Formula & Symmetry & System & Functional & Spin polarisation near the Fermi level [%] & Largest spin moment on one atom [μB] \\
\hline
IrNiSr$_{2}$ & R3m & neutral Sr-site vacancy (V$_{Sr}$) (site 2 of 2), cell size N$_{atoms}$ = 28 & r²SCAN & -31.31 & 0.384 \\